Computed values

| Crystal | Symmetry | Case | Theory | Remark | Result |
|---|---|---|---|---|---|
| CrFeIr2 | Pmmm, #47 | - | MACE-MPA-0 (machine-learned potential) | - | shear modulus (Hill average) 162.9 GPa; Young's modulus (Hill average) 403.0 GPa; Poisson's ratio (Hill average) 0.237; longitudinal speed of sound in a polycrystal 5.545 km/s; transverse speed of sound in a polycrystal 3.256 km/s; elastic Debye temperature 453.5 K |
| Bi3SbV4O16 | P2 | +0.8% biaxial strain in the (100) plane | GGA-PBEsol | doubtful | hole mass (harmonic mean over directions) 1.280 m_e |
| LuSeCl | Pmmn, #59 | - | LDA (VWN) | - | mean electron mass 0.52 electron masses |
| ZrTaV4 | I-4m2 | - | GGA-PBEsol | - | energy relative to the Pmma order 12.78 meV/atom |
| cubic perovskite strontium metasilicate | - | under biaxial strain of -1% in the (001) plane | TASK | - | mean electron mass 0.37 electron masses |
| HfMgTi2P2 | I4mm, #107 | - | r²SCAN | - | volume 16.3 Å³ per atom |
| Zr3MnPd4 | P4/mmm, #123 | - | GGA-PBEsol | - | volume 16.5 Å³ per atom |
| beta-Al2TiO5 | Cmcm | +2% uniaxial strain along [001], other dimensions held | GGA-PBEsol | - | calculated smallest direct gap 3.280 eV |
| Ti2ZrRuN4 | P-6m2 | - | r²SCAN | - | volume 10.5 Å³ per atom |
| Pb3CdS2Se2 | R3m | -2.25% biaxial strain in the (11-20) plane, other dimensions held | r²SCAN+rVV10 | - | hole mass (harmonic mean over directions) 0.289 m_e |
| Au5Al | P4/mmm, #123 | - | MS-B86bl | - | energy of formation -0.21 eV per atom |
| TiNb2AlC2 | P63/mmc, #194 | - | SOGGA | - | volume 12.7 Å³ per atom |
| Ti2RuNi2Si5 | P4/mmm, #123 | - | HSE | - | calculated band gap 0.00 eV |
| ScPt5Pb2 | I4/mmm | - | PET-OMAD-S (machine-learned potential) | - | bulk modulus 66 GPa |
| LaCrRh6 | P4/mmm, #123 | - | HSE | - | calculated band gap 0.00 eV |
| YScTl2Te4 | P2/m, #10 | - | GGA-PBEsol | without LO-TO splitting | top optical phonon 209 cm⁻¹ |
| TaMo2S3Se3 | Cm | - | r²SCAN+D3(BJ) | - | density of states within about 0.2 eV of the Fermi level 0.340 states/eV per atom |
| RbSeO2F | P21/m, #11 | +1.6% biaxial strain parallel to (001), zero out-of-plane strain | MACE-MPA-0 (machine-learned potential) | - | energy relative to the unstrained cell 1.344 meV/atom; mean in-plane stress, positive in tension 0.562 GPa |
| PtPdLiGa | P4mm, #99 | - | r²SCAN+SOC | - | density of states within about 0.2 eV of the Fermi level 0.269 states/eV per atom; mean Fermi velocity 6.988 10⁵ m/s |
| NaGaSb | C2/m, #12 | - | PET-OMat-S (machine-learned potential) | - | volume 29.1 Å³ per atom |
| Pu4BiP3 | Pm-3m, #221 | - | GGA-PBEsol | - | net moment 2.49 μB per atom |
| Pt3Cu5 | Cmmm, #65 | - | SevenNet-l3i5 (machine-learned potential) | without LO-TO splitting | top optical phonon 224 cm⁻¹ |
| In2AlSb3 | Cmcm | - | HSE | doubtful: it includes the strain energy of another functional's geometry | energy relative to the I4/mmm order -14.85 meV/atom |
| Zn4BiAs2 | P1, #1 | - | rev-vdW-DF2 | - | density of states within about 0.4 eV of the Fermi level 0.255 states/eV per atom |